Relaxed structures from a DFT study of Ni at the coincidence interface of Mo(110) with Al-terminated α-Al2O3(0001)

They can include metastable forms and reference structures, such as a clean host or a free molecule. Learned potentials proposed many of the starting structures, and made any amorphous part.

A periodic cell (Al32Mo70NiO48), relaxed in r2SCAN with the first 27 atoms held:
151
Lattice="6.3667 5.1451 0 -5.4572 7.7176 0 0.1768 0.0924 24.0714" pbc="T T T"
O 5.239 6.445 20.442
O 1.099 3.025 20.467
O 3.167 4.872 20.519
O 0.704 5.77 20.513
O -1.648 6.896 20.548
O 0.429 8.667 20.546
O -2.083 9.647 20.523
O 0.149 11.355 20.457
O -1.373 4.248 20.568
O 2.981 7.551 20.59
O -4.165 8.044 20.561
O 2.474 10.257 20.609
Al -0.515 2.808 21.089
Al 4.003 3.462 21.083
Al -3.272 6.664 21.111
Al 1.34 7.282 21.09
Mo -1.256 5.036 23.339
Mo 3.264 7.663 23.337
Mo 2.335 2.534 23.378
Mo 1.412 5.126 23.393
Mo -4.881 7.73 23.399
Mo 2.358 10.253 23.37
Mo 4.191 5.142 23.454
Mo -2.11 7.685 23.47
Mo -0.348 10.283 23.501
Mo 0.545 7.733 23.584
Mo -0.367 2.527 23.663
Mo 1.315 1.162 1.514
Mo 3.091 3.746 1.48
Mo -2.37 3.761 1.494
Mo 0.394 3.775 1.538
Mo -3.245 6.318 1.475
Mo -0.536 6.307 1.527
Mo 2.202 6.33 1.499
Mo -1.452 8.916 1.54
Mo 1.319 8.898 1.533
Mo 0.4 11.467 1.488
Mo 4.899 6.297 1.568
Mo -0.522 2.471 3.747
Mo 2.205 2.47 3.75
Mo -1.44 5.039 3.738
Mo 1.3 5.037 3.743
Mo 4.024 5.037 3.74
Mo -5.063 7.613 3.748
Mo -0.525 10.193 3.742
Mo 2.206 10.191 3.743
Mo -2.341 7.611 3.751
Mo 0.387 7.614 3.75
Mo 3.11 7.624 3.757
Mo 1.293 1.191 5.963
Mo -2.337 3.763 5.97
Mo 0.393 3.771 5.972
Mo 3.133 3.769 5.983
Mo -3.237 6.335 5.97
Mo -0.504 6.34 5.968
Mo 2.214 6.336 5.963
Mo 4.927 6.336 5.967
Mo -1.433 8.911 5.968
Mo 1.294 8.909 5.987
Mo 0.397 11.472 5.967
Mo -0.518 2.491 8.183
Mo 2.246 2.495 8.186
Mo -1.424 5.056 8.198
Mo 1.317 5.07 8.201
Mo 4.034 5.054 8.174
Mo -5.076 7.639 8.162
Mo -2.324 7.619 8.172
Mo 0.402 7.633 8.165
Mo 3.12 7.619 8.211
Mo -0.505 10.196 8.219
Mo 2.207 10.193 8.203
Mo 1.257 1.181 10.333
Mo -2.35 3.781 10.406
Mo 0.506 3.798 10.383
Mo 2.224 6.324 10.368
Mo -3.236 6.39 10.425
Mo -0.505 6.366 10.396
Mo -1.435 8.867 10.394
Mo 0.466 11.574 10.365
Mo 3.163 3.754 10.465
Mo 4.931 6.354 10.459
Mo 1.318 8.919 10.485
Ni -0.462 10.321 12.144
Mo 2.159 2.007 12.413
Mo -0.48 2.625 12.351
Mo -1.373 5.042 12.368
Mo 2.339 10.367 12.463
Al 2.949 7.716 12.861
Al 6.035 5.075 13.12
Al 1.671 4.666 13.158
Al -1.013 8.347 13.341
O 0.461 1.563 13.903
O 0.004 4.365 13.947
O 2.299 6.228 13.871
O 4.411 7.629 13.94
O -2.358 5.589 14.015
O -0.231 6.974 14.046
O -2.672 8.36 14.02
O 1.887 8.801 13.973
O 1.587 11.573 14.011
O 2.435 3.277 14.09
O 4.574 4.982 14.075
O -0.446 9.925 14.091
Al 4.044 3.515 14.969
Al -3.273 6.81 14.971
Al 1.273 7.349 14.985
Al -0.566 2.887 15.056
Al 3.781 6.203 15.241
Al -0.852 5.663 15.297
Al 1.022 10.091 15.293
Al 1.931 1.792 15.356
O -4.105 7.943 16.147
O 0.882 3.048 16.197
O -1.378 4.086 16.152
O 3.183 4.696 16.159
O 0.75 5.946 16.157
O 5.302 6.629 16.178
O -1.844 6.932 16.215
O 2.742 7.517 16.168
O 0.476 8.529 16.191
O -1.978 9.841 16.218
O 2.564 10.487 16.189
O 0.011 11.38 16.217
Al 1.614 4.592 17.063
Al 6.144 5.217 17.057
Al -1.123 8.444 17.098
Al 3.412 9.076 17.052
Al -0.448 2.832 17.627
Al 4.098 3.467 17.577
Al -3.188 6.677 17.595
Al 1.36 7.339 17.581
O 0.409 1.419 18.343
O 0.213 4.39 18.349
O 4.759 5.023 18.33
O 2.475 3.377 18.358
O -2.342 5.295 18.401
O 2.219 5.955 18.369
O -0.259 7.213 18.384
O 4.292 7.888 18.378
O -2.526 8.226 18.378
O 2.041 8.871 18.383
O -0.521 9.771 18.377
O 1.57 11.714 18.383
Al 1.909 1.759 19.402
Al -0.794 5.643 19.417
Al 3.759 6.283 19.389
Al 1.002 10.108 19.419
Al 1.65 4.522 19.635
Al 6.166 5.147 19.639
Al -1.104 8.385 19.683
Al 3.472 9.049 19.68

A periodic cell (Al32Mo70NiO48), relaxed in r2SCAN with the first 27 atoms held:
151
Lattice="6.3667 5.1451 0 -5.4572 7.7176 0 0.1768 0.0924 24.0714" pbc="T T T"
O 5.239 6.445 20.442
O 1.099 3.025 20.467
O 3.167 4.872 20.519
O 0.704 5.77 20.513
O -1.648 6.896 20.548
O 0.429 8.667 20.546
O -2.083 9.647 20.523
O 0.149 11.355 20.457
O -1.373 4.248 20.568
O 2.981 7.551 20.59
O -4.165 8.044 20.561
O 2.474 10.257 20.609
Al -0.515 2.808 21.089
Al 4.003 3.462 21.083
Al -3.272 6.664 21.111
Al 1.34 7.282 21.09
Mo -1.256 5.036 23.339
Mo 3.264 7.663 23.337
Mo 2.335 2.534 23.378
Mo 1.412 5.126 23.393
Mo -4.881 7.73 23.399
Mo 2.358 10.253 23.37
Mo 4.191 5.142 23.454
Mo -2.11 7.685 23.47
Mo -0.348 10.283 23.501
Mo 0.545 7.733 23.584
Mo -0.367 2.527 23.663
Mo 1.308 1.153 1.515
Mo 3.084 3.739 1.483
Mo -2.378 3.755 1.496
Mo 0.388 3.767 1.539
Mo -3.252 6.311 1.474
Mo -0.543 6.3 1.527
Mo 2.195 6.323 1.499
Mo -1.459 8.908 1.541
Mo 1.311 8.891 1.536
Mo 0.393 11.461 1.49
Mo 4.891 6.29 1.566
Mo -0.536 2.46 3.748
Mo -1.453 5.029 3.74
Mo 1.285 5.028 3.744
Mo 4.011 5.026 3.744
Mo -5.077 7.599 3.749
Mo -0.539 10.18 3.746
Mo 2.19 10.18 3.747
Mo 2.193 2.457 3.753
Mo -2.354 7.599 3.753
Mo 0.375 7.601 3.753
Mo 3.097 7.61 3.758
Mo 1.279 1.167 5.963
Mo -2.364 3.748 5.969
Mo 3.11 3.749 5.979
Mo 0.369 3.753 5.97
Mo -3.263 6.319 5.973
Mo -0.531 6.327 5.974
Mo 2.191 6.317 5.971
Mo 4.912 6.315 5.966
Mo -1.45 8.891 5.975
Mo 1.27 8.893 5.986
Mo 0.375 11.451 5.981
Mo -0.536 2.47 8.149
Mo 2.212 2.458 8.17
Mo -1.446 5.045 8.189
Mo 4.001 5.021 8.181
Mo 1.292 5.051 8.201
Mo -5.117 7.59 8.185
Mo -2.356 7.596 8.193
Mo 0.379 7.613 8.18
Mo 3.094 7.602 8.201
Mo -0.538 10.17 8.233
Mo 2.18 10.174 8.209
Mo 1.213 1.12 10.321
Mo -2.353 3.765 10.375
Mo 0.445 3.761 10.358
Mo 2.204 6.281 10.399
Mo -3.26 6.353 10.424
Mo -0.516 6.353 10.422
Mo 4.923 6.362 10.386
Mo -1.456 8.885 10.447
Mo 0.409 11.437 10.449
Mo 3.083 3.657 10.484
Mo 1.3 8.888 10.504
Ni 3.988 5.084 12.154
Mo -0.513 2.564 12.32
Mo 2.102 1.942 12.391
Mo -1.404 5.013 12.376
Mo 2.318 10.277 12.432
Al 2.937 7.645 12.86
Al 1.66 4.663 13.166
Al 6.195 5.086 13.178
Al -0.937 8.464 13.284
O 0.448 1.556 13.943
O 0.011 4.371 13.948
O 4.41 7.622 13.936
O 4.605 4.969 14.032
O 2.298 6.212 13.955
O -0.219 7.034 14.032
O -2.644 8.37 13.993
O 1.922 8.786 13.955
O 1.647 11.539 14.002
O 2.445 3.251 14.054
O -2.29 5.572 14.063
O -0.392 9.944 14.094
Al 4.065 3.469 14.939
Al -0.563 2.892 15.05
Al -3.22 6.808 14.961
Al 1.264 7.368 14.997
Al 1.944 1.79 15.347
Al -0.831 5.676 15.283
Al 3.763 6.214 15.279
Al 1.023 10.102 15.291
O 3.192 4.682 16.138
O -4.091 7.938 16.132
O 0.892 3.047 16.189
O -1.361 4.079 16.166
O 0.753 5.955 16.165
O 5.302 6.621 16.17
O -1.826 6.939 16.223
O 2.748 7.529 16.185
O 0.496 8.54 16.211
O -1.971 9.843 16.216
O 2.573 10.489 16.193
O 0.019 11.403 16.203
Al 1.619 4.592 17.056
Al 6.158 5.221 17.056
Al -1.114 8.449 17.096
Al 3.419 9.085 17.055
Al -0.447 2.843 17.619
Al 4.103 3.473 17.563
Al -3.182 6.679 17.587
Al 1.365 7.347 17.587
O 0.412 1.424 18.336
O 0.22 4.392 18.349
O 4.763 5.026 18.326
O 2.481 3.381 18.353
O -2.337 5.298 18.403
O 2.225 5.956 18.365
O -0.254 7.217 18.391
O 4.298 7.889 18.382
O -2.523 8.229 18.377
O 2.046 8.876 18.393
O -0.518 9.779 18.374
O 1.575 11.72 18.381
Al 1.911 1.761 19.396
Al -0.792 5.645 19.415
Al 3.762 6.284 19.386
Al 1.004 10.11 19.417
Al 1.651 4.523 19.631
Al 6.167 5.148 19.637
Al -1.103 8.385 19.681
Al 3.473 9.05 19.68

A periodic cell (Al32Mo70NiO48), relaxed in r2SCAN with the first 27 atoms held:
151
Lattice="6.3667 5.1451 0 -5.4572 7.7176 0 0.1768 0.0924 24.0714" pbc="T T T"
O 5.239 6.445 20.442
O 1.099 3.025 20.467
O 3.167 4.872 20.519
O 0.704 5.77 20.513
O -1.648 6.896 20.548
O 0.429 8.667 20.546
O -2.083 9.647 20.523
O 0.149 11.355 20.457
O -1.373 4.248 20.568
O 2.981 7.551 20.59
O -4.165 8.044 20.561
O 2.474 10.257 20.609
Al -0.515 2.808 21.089
Al 4.003 3.462 21.083
Al -3.272 6.664 21.111
Al 1.34 7.282 21.09
Mo -1.256 5.036 23.339
Mo 3.264 7.663 23.337
Mo 2.335 2.534 23.378
Mo 1.412 5.126 23.393
Mo -4.881 7.73 23.399
Mo 2.358 10.253 23.37
Mo 4.191 5.142 23.454
Mo -2.11 7.685 23.47
Mo -0.348 10.283 23.501
Mo 0.545 7.733 23.584
Mo -0.367 2.527 23.663
Mo 1.303 1.141 1.512
Mo -2.382 3.741 1.492
Mo 3.079 3.726 1.481
Mo 0.384 3.756 1.538
Mo -3.255 6.299 1.471
Mo -0.547 6.287 1.522
Mo 2.19 6.311 1.495
Mo -1.465 8.896 1.536
Mo 1.308 8.879 1.534
Mo 0.388 11.45 1.487
Mo 4.887 6.277 1.562
Mo -0.542 2.436 3.743
Mo 2.184 2.435 3.748
Mo -1.459 5.003 3.735
Mo 1.278 5.004 3.74
Mo 4.004 5.003 3.737
Mo -5.085 7.579 3.744
Mo -2.362 7.576 3.745
Mo 0.365 7.577 3.745
Mo -0.546 10.157 3.742
Mo 2.185 10.156 3.737
Mo 3.091 7.586 3.753
Mo 1.259 1.137 5.96
Mo -2.361 3.702 5.961
Mo 0.366 3.71 5.966
Mo 3.095 3.72 5.978
Mo -3.276 6.281 5.953
Mo -0.537 6.288 5.962
Mo 2.184 6.28 5.964
Mo 4.902 6.277 5.97
Mo -1.469 8.86 5.965
Mo 1.264 8.852 5.977
Mo 0.356 11.421 5.962
Mo 2.156 10.098 8.143
Mo -0.555 2.41 8.189
Mo 2.189 2.424 8.198
Mo -1.44 4.984 8.168
Mo 1.274 5.008 8.201
Mo 3.993 4.979 8.181
Mo 3.091 7.544 8.209
Mo -5.127 7.559 8.182
Mo -2.363 7.565 8.157
Mo 0.36 7.565 8.161
Mo -0.555 10.14 8.197
Mo -3.284 6.208 10.235
Mo 1.188 1.057 10.341
Mo -2.374 3.687 10.393
Mo 0.423 3.747 10.38
Mo -0.561 6.325 10.424
Mo 2.172 6.265 10.369
Mo -1.438 8.887 10.39
Mo 0.384 11.371 10.428
Mo 3.091 3.672 10.475
Mo 4.907 6.225 10.491
Mo 1.26 8.839 10.461
Ni -2.722 7.482 12.09
Mo 2.093 2.093 12.41
Mo -0.469 2.565 12.363
Mo -1.481 5.021 12.395
Mo 2.273 10.333 12.426
Al 2.979 7.677 12.838
Al 1.649 4.731 13.135
Al 6.073 5.098 13.156
Al -0.857 8.498 13.321
O -0.007 4.373 13.903
O 2.319 6.243 13.885
O 4.425 7.644 13.944
O 1.914 8.81 13.9
O 0.471 1.587 13.986
O 2.452 3.325 14.039
O -2.609 8.374 14
O 1.623 11.579 14.006
O 4.601 5.013 14.079
O -2.276 5.591 14.122
O -0.191 7.051 14.056
O -0.387 9.994 14.094
Al 4.066 3.53 14.934
Al -3.243 6.807 14.997
Al 1.302 7.383 14.985
Al -0.556 2.915 15.062
Al -0.826 5.71 15.303
Al 3.799 6.216 15.251
Al 1.008 10.136 15.313
Al 1.927 1.805 15.358
O -4.09 7.953 16.148
O 0.901 3.075 16.192
O -1.351 4.105 16.174
O 3.193 4.706 16.151
O 0.771 5.969 16.156
O 5.31 6.654 16.195
O -1.828 6.958 16.242
O 2.761 7.544 16.16
O 0.503 8.556 16.199
O -1.973 9.857 16.198
O 2.567 10.502 16.197
O 0.018 11.415 16.227
Al 1.626 4.608 17.062
Al 6.155 5.239 17.064
Al -1.112 8.468 17.095
Al 3.426 9.096 17.055
Al -0.446 2.85 17.624
Al 4.101 3.488 17.564
Al -3.176 6.695 17.609
Al 1.368 7.355 17.581
O 0.415 1.434 18.342
O 4.764 5.035 18.334
O 2.483 3.388 18.355
O 0.222 4.402 18.352
O -2.337 5.306 18.406
O 2.227 5.968 18.366
O -0.25 7.226 18.387
O 4.297 7.899 18.384
O -2.521 8.243 18.383
O 2.048 8.882 18.386
O -0.518 9.787 18.37
O 1.578 11.727 18.388
Al 1.911 1.765 19.401
Al -0.79 5.647 19.417
Al 3.762 6.288 19.388
Al 1.004 10.112 19.417
Al 1.652 4.524 19.634
Al 6.166 5.149 19.642
Al -1.103 8.387 19.682
Al 3.473 9.051 19.681

A periodic cell (Al32Mo70NiO48), relaxed in r2SCAN with the first 27 atoms held:
151
Lattice="6.3667 5.1451 0 -5.4572 7.7176 0 0.1768 0.0924 24.0714" pbc="T T T"
O 5.239 6.445 20.442
O 1.099 3.025 20.467
O 3.167 4.872 20.519
O 0.704 5.77 20.513
O -1.648 6.896 20.548
O 0.429 8.667 20.546
O -2.083 9.647 20.523
O 0.149 11.355 20.457
O -1.373 4.248 20.568
O 2.981 7.551 20.59
O -4.165 8.044 20.561
O 2.474 10.257 20.609
Al -0.515 2.808 21.089
Al 4.003 3.462 21.083
Al -3.272 6.664 21.111
Al 1.34 7.282 21.09
Mo -1.256 5.036 23.339
Mo 3.264 7.663 23.337
Mo 2.335 2.534 23.378
Mo 1.412 5.126 23.393
Mo -4.881 7.73 23.399
Mo 2.358 10.253 23.37
Mo 4.191 5.142 23.454
Mo -2.11 7.685 23.47
Mo -0.348 10.283 23.501
Mo 0.545 7.733 23.584
Mo -0.367 2.527 23.663
Mo 1.295 1.13 1.513
Mo -2.391 3.73 1.493
Mo 0.377 3.745 1.541
Mo 3.072 3.716 1.48
Mo -3.264 6.289 1.47
Mo -0.556 6.276 1.522
Mo 2.182 6.3 1.497
Mo -1.472 8.885 1.538
Mo 1.298 8.868 1.537
Mo 0.381 11.438 1.49
Mo 4.88 6.267 1.561
Mo -0.559 2.415 3.743
Mo 2.172 2.414 3.749
Mo -1.476 4.984 3.734
Mo 1.264 4.983 3.74
Mo 3.991 4.983 3.739
Mo -5.098 7.559 3.745
Mo -2.376 7.557 3.748
Mo 0.352 7.558 3.749
Mo -0.562 10.138 3.742
Mo 2.17 10.136 3.743
Mo 3.075 7.564 3.753
Mo 1.238 1.107 5.961
Mo -2.391 3.671 5.967
Mo 0.346 3.678 5.962
Mo 3.081 3.683 5.978
Mo 2.161 6.248 5.963
Mo 4.881 6.242 5.97
Mo -3.307 6.258 5.961
Mo -0.565 6.255 5.955
Mo -1.488 8.83 5.973
Mo 1.237 8.826 5.978
Mo 0.338 11.39 5.972
Mo -1.505 4.938 8.131
Mo -0.585 2.366 8.181
Mo 2.178 2.377 8.192
Mo 3.965 4.943 8.183
Mo 1.254 4.951 8.172
Mo -5.16 7.526 8.201
Mo -2.405 7.529 8.164
Mo 0.338 7.53 8.157
Mo 3.054 7.502 8.203
Mo -0.578 10.094 8.231
Mo 2.131 10.091 8.182
Mo 0.39 3.671 10.327
Mo -3.301 6.25 10.343
Mo -0.622 6.196 10.277
Mo 1.187 1.032 10.376
Mo -2.426 3.654 10.373
Mo 2.156 6.196 10.403
Mo 0.349 11.36 10.426
Mo 3.061 3.629 10.468
Mo 4.848 6.206 10.494
Mo -1.506 8.807 10.473
Mo 1.259 8.825 10.501
Ni 0.429 7.063 12.156
Mo -0.536 2.562 12.348
Mo -1.463 4.981 12.319
Mo 2.062 2.001 12.394
Mo 2.257 10.282 12.406
Al 2.961 7.665 12.867
Al 1.682 4.733 13.16
Al 6.071 5.11 13.155
Al -0.99 8.605 13.345
O 0.454 1.608 13.947
O 0.014 4.408 13.916
O 1.652 11.6 13.948
O 2.469 3.314 14.034
O -2.233 5.665 14.029
O 2.345 6.244 13.976
O -0.162 7.158 14.039
O 4.423 7.663 13.956
O -2.654 8.434 14.012
O 1.974 8.843 13.99
O 4.611 5.034 14.092
O -0.367 10.036 14.107
Al 4.074 3.552 14.943
Al -3.222 6.849 14.932
Al 1.33 7.42 15.033
Al -0.543 2.933 15.051
Al -0.824 5.702 15.274
Al 3.807 6.23 15.278
Al 1.035 10.15 15.306
Al 1.951 1.827 15.355
O -4.082 7.964 16.132
O 0.908 3.087 16.187
O -1.351 4.12 16.155
O 3.202 4.714 16.167
O 0.763 5.989 16.151
O 5.325 6.671 16.198
O -1.808 6.979 16.201
O 2.774 7.554 16.207
O 0.514 8.579 16.218
O -1.958 9.876 16.212
O 2.594 10.527 16.178
O 0.035 11.43 16.227
Al 1.624 4.622 17.059
Al 6.168 5.245 17.06
Al -1.105 8.477 17.094
Al 3.437 9.117 17.057
Al -0.44 2.85 17.62
Al 4.106 3.494 17.565
Al -3.175 6.703 17.573
Al 1.376 7.371 17.603
O 0.422 1.438 18.341
O 0.223 4.406 18.347
O 4.769 5.043 18.334
O 2.485 3.393 18.359
O -2.332 5.318 18.395
O 2.225 5.972 18.372
O -0.248 7.231 18.39
O 4.306 7.909 18.389
O -2.515 8.244 18.373
O 2.054 8.897 18.394
O -0.515 9.793 18.377
O 1.586 11.734 18.383
Al 1.915 1.768 19.396
Al -0.79 5.65 19.413
Al 3.765 6.29 19.388
Al 1.006 10.118 19.416
Al 1.652 4.524 19.633
Al 6.169 5.15 19.638
Al -1.102 8.388 19.68
Al 3.475 9.054 19.681

A periodic cell (Al32Mo69NiO48), relaxed in r2SCAN with the first 27 atoms held:
150
Lattice="6.3667 5.1451 0 -5.4572 7.7176 0 0.1768 0.0924 24.0714" pbc="T T T"
O 5.239 6.445 20.442
O 1.099 3.025 20.467
O 3.167 4.872 20.519
O 0.704 5.77 20.513
O -1.648 6.896 20.548
O 0.429 8.667 20.546
O -2.083 9.647 20.523
O 0.149 11.355 20.457
O -1.373 4.248 20.568
O 2.981 7.551 20.59
O -4.165 8.044 20.561
O 2.474 10.257 20.609
Al -0.515 2.808 21.089
Al 4.003 3.462 21.083
Al -3.272 6.664 21.111
Al 1.34 7.282 21.09
Mo -1.256 5.036 23.339
Mo 3.264 7.663 23.337
Mo 2.335 2.534 23.378
Mo 1.412 5.126 23.393
Mo -4.881 7.73 23.399
Mo 2.358 10.253 23.37
Mo 4.191 5.142 23.454
Mo -2.11 7.685 23.47
Mo -0.348 10.283 23.501
Mo 0.545 7.733 23.584
Mo -0.367 2.527 23.663
Mo 1.306 1.152 1.527
Mo 3.081 3.738 1.492
Mo -2.379 3.755 1.506
Mo -3.254 6.31 1.484
Mo -0.545 6.302 1.537
Mo 2.193 6.324 1.51
Mo 1.309 8.891 1.547
Mo 0.39 11.459 1.499
Mo 0.386 3.768 1.55
Mo 4.891 6.293 1.577
Mo -1.463 8.906 1.551
Mo -0.542 2.459 3.766
Mo 2.186 2.457 3.77
Mo -1.458 5.026 3.759
Mo 1.279 5.026 3.764
Mo 4.009 5.025 3.761
Mo -5.078 7.6 3.767
Mo -2.356 7.598 3.776
Mo 0.37 7.599 3.772
Mo 3.093 7.609 3.779
Mo -0.543 10.179 3.767
Mo 2.187 10.179 3.762
Mo 1.264 1.167 5.988
Mo -2.363 3.749 6
Mo 0.371 3.743 6.006
Mo 3.103 3.745 6.01
Mo -3.268 6.316 5.995
Mo -0.533 6.33 6.006
Mo 2.183 6.319 6
Mo 4.903 6.307 5.996
Mo -1.459 8.893 5.998
Mo 1.267 8.893 6.02
Mo 0.371 11.45 5.996
Mo 2.23 2.438 8.246
Mo -0.553 2.452 8.21
Mo -1.451 5.042 8.23
Mo 1.287 5.039 8.227
Mo 3.999 5.015 8.201
Mo -5.123 7.583 8.218
Mo -2.374 7.608 8.23
Mo 0.348 7.637 8.227
Mo 3.092 7.593 8.238
Mo 2.175 10.171 8.246
Mo -0.559 10.171 8.271
Mo 1.153 1.095 10.366
Mo -2.346 3.75 10.417
Mo 0.457 3.77 10.387
Mo 2.193 6.289 10.393
Mo -3.221 6.409 10.445
Mo -0.504 6.359 10.427
Mo 0.337 11.397 10.439
Mo 3.08 3.682 10.491
Mo 4.857 6.262 10.495
Mo 1.323 8.927 10.5
Ni -1.484 8.831 10.584
Mo 2.118 1.947 12.37
Mo -0.467 2.596 12.358
Mo -1.39 5.052 12.376
Mo 2.331 10.325 12.42
Al 2.979 7.681 12.853
Al 1.691 4.663 13.144
Al 6.072 5.104 13.145
Al -0.928 8.471 13.248
O 0.476 1.572 13.941
O 0.02 4.355 13.912
O 2.315 6.221 13.864
O 4.432 7.627 13.939
O 1.93 8.797 13.93
O 2.464 3.265 14.026
O -0.216 7.029 13.983
O -2.624 8.372 13.957
O 1.63 11.578 13.957
O 4.595 4.992 14.059
O -2.297 5.578 14.061
O -0.386 9.951 14.056
Al 4.081 3.496 14.91
Al -3.237 6.825 14.936
Al 1.278 7.359 14.957
Al -0.552 2.894 15.059
Al 3.794 6.196 15.243
Al 1.951 1.801 15.326
Al -0.843 5.685 15.279
Al 1.022 10.102 15.272
O 3.192 4.684 16.134
O 0.758 5.951 16.127
O -4.087 7.948 16.118
O 0.902 3.055 16.182
O -1.357 4.091 16.155
O 5.311 6.634 16.18
O -1.828 6.949 16.206
O 2.753 7.521 16.152
O 0.497 8.532 16.181
O -1.963 9.845 16.193
O 2.571 10.493 16.172
O 0.027 11.394 16.199
Al 1.623 4.595 17.047
Al 6.161 5.22 17.046
Al 3.419 9.084 17.038
Al -1.112 8.454 17.082
Al 4.102 3.475 17.546
Al -0.444 2.837 17.62
Al -3.179 6.682 17.575
Al 1.368 7.348 17.565
O 0.417 1.423 18.336
O 2.484 3.38 18.35
O 0.221 4.394 18.343
O 4.765 5.025 18.321
O -2.337 5.3 18.394
O 2.224 5.959 18.355
O -0.25 7.216 18.378
O 4.297 7.891 18.376
O -2.52 8.231 18.37
O 2.047 8.876 18.377
O -0.516 9.779 18.365
O 1.58 11.721 18.375
Al 1.914 1.762 19.394
Al -0.791 5.646 19.41
Al 3.762 6.284 19.381
Al 1.003 10.111 19.411
Al 1.652 4.523 19.627
Al 6.168 5.148 19.632
Al -1.102 8.386 19.674
Al 3.474 9.05 19.673

A periodic cell (Al32Mo69NiO48), relaxed in r2SCAN with the first 27 atoms held:
150
Lattice="6.3667 5.1451 0 -5.4572 7.7176 0 0.1768 0.0924 24.0714" pbc="T T T"
O 5.239 6.445 20.442
O 1.099 3.025 20.467
O 3.167 4.872 20.519
O 0.704 5.77 20.513
O -1.648 6.896 20.548
O 0.429 8.667 20.546
O -2.083 9.647 20.523
O 0.149 11.355 20.457
O -1.373 4.248 20.568
O 2.981 7.551 20.59
O -4.165 8.044 20.561
O 2.474 10.257 20.609
Al -0.515 2.808 21.089
Al 4.003 3.462 21.083
Al -3.272 6.664 21.111
Al 1.34 7.282 21.09
Mo -1.256 5.036 23.339
Mo 3.264 7.663 23.337
Mo 2.335 2.534 23.378
Mo 1.412 5.126 23.393
Mo -4.881 7.73 23.399
Mo 2.358 10.253 23.37
Mo 4.191 5.142 23.454
Mo -2.11 7.685 23.47
Mo -0.348 10.283 23.501
Mo 0.545 7.733 23.584
Mo -0.367 2.527 23.663
Mo 1.298 1.134 1.524
Mo -2.385 3.74 1.505
Mo 3.075 3.723 1.491
Mo -3.258 6.296 1.482
Mo -0.551 6.286 1.534
Mo 2.187 6.307 1.507
Mo 1.306 8.874 1.544
Mo 0.384 11.443 1.498
Mo 0.382 3.75 1.55
Mo 4.884 6.276 1.572
Mo -1.468 8.894 1.551
Mo -0.549 2.432 3.766
Mo 2.179 2.431 3.774
Mo -1.465 4.999 3.757
Mo 1.268 5 3.759
Mo 3.999 4.996 3.758
Mo -5.086 7.573 3.769
Mo -2.366 7.572 3.773
Mo 0.36 7.571 3.77
Mo 3.086 7.579 3.779
Mo -0.549 10.15 3.758
Mo 2.181 10.15 3.766
Mo 1.251 1.126 5.989
Mo -2.374 3.699 6.002
Mo 0.345 3.7 6.002
Mo 3.085 3.702 5.995
Mo -3.28 6.271 5.999
Mo -0.549 6.285 6
Mo 2.173 6.272 5.993
Mo 4.895 6.269 6.001
Mo -1.475 8.849 5.997
Mo 1.253 8.846 6.011
Mo 0.356 11.41 6.006
Mo -0.566 2.394 8.229
Mo 2.179 2.406 8.233
Mo -1.469 4.98 8.236
Mo 1.265 4.99 8.214
Mo 3.975 4.967 8.212
Mo -5.129 7.528 8.217
Mo 3.074 7.545 8.236
Mo -2.397 7.556 8.221
Mo 0.35 7.562 8.206
Mo -0.56 10.122 8.247
Mo 2.174 10.105 8.238
Mo 1.102 1.077 10.416
Mo -2.338 3.644 10.43
Mo 4.786 6.105 10.437
Mo 2.173 6.219 10.392
Mo -3.246 6.301 10.446
Mo 0.344 11.34 10.429
Mo 3.059 3.606 10.505
Mo 0.463 3.732 10.456
Mo -0.552 6.29 10.455
Mo -1.503 8.835 10.486
Mo 1.295 8.845 10.501
Ni -0.694 2.423 12.144
Mo 2.17 1.925 12.395
Mo -1.441 4.921 12.402
Mo 2.357 10.314 12.454
Al 2.993 7.683 12.874
Al 1.625 4.682 13.185
Al 6.143 5.286 13.255
Al -0.934 8.497 13.33
O 2.304 6.239 13.848
O 4.441 7.632 13.908
O 1.934 8.815 13.939
O 1.645 11.632 13.926
O 0.534 1.649 14.005
O 2.485 3.309 13.986
O 0.003 4.47 13.972
O -2.3 5.606 14.048
O -0.209 7.08 14.044
O -2.631 8.397 14.017
O 4.622 5.036 14.056
O -0.373 9.988 14.085
Al -0.515 2.926 14.95
Al 4.084 3.541 14.901
Al -3.234 6.836 14.953
Al 1.288 7.382 14.977
Al 3.817 6.239 15.239
Al -0.817 5.697 15.275
Al 1.011 10.123 15.301
Al 1.933 1.812 15.351
O -1.351 4.09 16.138
O 3.198 4.715 16.123
O 0.914 3.094 16.177
O 0.772 5.987 16.159
O 5.331 6.661 16.171
O -1.823 6.952 16.216
O 2.762 7.54 16.151
O -4.079 7.944 16.154
O 0.505 8.557 16.203
O -1.965 9.868 16.199
O 2.572 10.505 16.166
O 0.029 11.422 16.206
Al 1.629 4.611 17.044
Al 3.432 9.094 17.028
Al 6.157 5.247 17.051
Al -1.113 8.466 17.082
Al 4.104 3.483 17.542
Al -0.449 2.854 17.563
Al -3.183 6.696 17.576
Al 1.367 7.354 17.569
O 0.413 1.441 18.332
O 0.222 4.402 18.341
O 4.765 5.034 18.323
O 2.489 3.391 18.351
O -2.338 5.309 18.392
O 2.229 5.969 18.363
O -0.25 7.226 18.387
O 4.303 7.899 18.372
O -2.519 8.24 18.375
O 2.05 8.883 18.379
O -0.517 9.788 18.368
O 1.58 11.724 18.385
Al 1.911 1.772 19.383
Al -0.789 5.646 19.4
Al 3.767 6.291 19.373
Al 1.006 10.116 19.404
Al 1.651 4.525 19.622
Al 6.168 5.151 19.63
Al -1.102 8.387 19.672
Al 3.476 9.052 19.665
